Crystal, Symmetry, Functional, Calculated band gap [eV]
tetragonal ordered LaSb₀.₈P₀.₂, I4/mmm, r²SCAN+rVV10, 0.0